Task: estimate the LAK on r2SCAN geometries result for an O atom (bonded to 1 In and 3 Zn at 1.87 to 2.18 Å) in amorphous InGaZnO4 (defect-free, quenched sample 4) (remark: such values missed their lab check; a learned potential made the glass; the sign means little, as η is near 1).
Answer: NQCC C_Q for ¹⁷O -2.24 MHz